Simulation summary

With r2SCAN+rVV10 (on a learned potential's structures, which DFT didn't relax again where its forces were small, with any size correction from that potential's own relaxations), we obtain for PdIn (P6/mmm) (ion: Pd, by: vacancy, directions: 1) an activation energy for palladium migration by the vacancy mechanism along the most favourable path of 1.27 eV.